Simulation summary

Q: What does DFT-LDA give for scandium dodecaboride (Fm$\bar{3}$m) (under biaxial strain of -0.75% in the (110) plane) (remark: doubtful)?
A: The DOS near E$_{F}$ (about ±0.4 eV) is 0.079 states/eV per atom.